First-principles data

Within optB86b-vdW, NbZn2Ga (space group P4/mmm) is found to have a volume of 15 Å³ per atom.

Within N12, CaRh3GaGe (space group P-6m2) is found to have a volume of 17 Å³ per atom.

BaNiSi (space group P4/nmm) was studied in r2SCAN, where its lattice constant a equals 4.047 Å, its unit-cell edge length c equals 9.964 Å, its density ρ equals 4.560 g/cm3, its mean nearest-neighbour (NN) spacing equals 2.638 Å and its average distance d_avg from Ba to the 13 nearest atoms equals 3.640 Å.

SrCaNI (space group No. 164) ((0001) biaxial strain, ε∥ = -1.5%, ε⊥ = 0) was studied in PBE0+SOC, where its calculated minimum direct band gap equals 3.741 eV.

Within HSE06, Ga₄As₂PSb (space group No. 82) is found to have a volume of 24 Å³ per atom.

In experiments on CdS (wurtzite, P63mc), the band gap is 2.42 eV (at Γ). Within DD-r²SCANH, CdS (space group No. 136) is found to have a calculated minimum direct band gap of 2.882 eV.

Within r2SCAN, Tl₂CaGeS₄ (space group No. 121) is found to have a hole eff. mass (directional harmonic avg.) of 0.642 m_0.

Within PET-OMAD-S (machine-learned potential), SnGeS₂Se₂ (space group No. 5) (remark: doubtful: it relaxed to a cell whose proportions differ from the given one's by over 8%; without LO-TO splitting) is found to have a top zone-centre optical mode of 346 cm^-1.